Calculated properties

We ran r2SCAN on V5Fe2 [C2/m] and found that its bulk modulus B_0 is 133 GPa.
We ran r2SCAN on tetragonal Ca2MgZn4Ge3 [P-4m2, tetragonal] and found that its bulk modulus B_0 is 64 GPa.
When NaNbO3 [R3c] is calculated with r2SCAN, the bulk modulus B_0 is 119 GPa. In the lab, NaNbO3 (Pbcm) shows a bulk modulus of 157.5 GPa (298 K).
When orthorhombic Cu2GeTeS2 [Imm2, orthorhombic] is calculated with r2SCAN, the bulk modulus B_0 is 71 GPa.